First-principles data

Formula  Symmetry  Method  Result
C16H15FN2O4  P-1  r2SCAN + spin-orbit coupling  VB spin splitting 0.00 meV; valence-band spin-splitting strength α_v 0.00 eV Å; spin splitting Δ_CB 0.00 meV; spin-splitting parameter α of the conduction band 0.00 eV Å
orthorhombic Ca4Pt3Ge  Pmm2  DFT-r2SCAN  R at λ = 450 nm 48 %; R at λ = 550 nm 45 %; R at λ = 633 nm 46 %; R at λ = 650 nm 44 %
monoclinic Na3USn2Te6  C2/m  r2SCAN+rVV10  electron effective mass along a 2.8 m0; electron effective mass m_e* along the b direction 2.9 m0; effective mass of electrons along the ab-plane normal 39 m0
α-copper(II) iodate  -  DFT-r2SCAN  density of states effective mass for electrons 6.5 m0; effective density of states in the conduction band at 300 K 4.1e+20 per cm³; energy separation to the next conduction band of the same spin 0.02 eV; valence-band density-of-states effective mass 22 m0; effective density of states in the valence band at 300 K 2.6e+21 per cm³; energy separation to the next valence band of the same spin 0.00 eV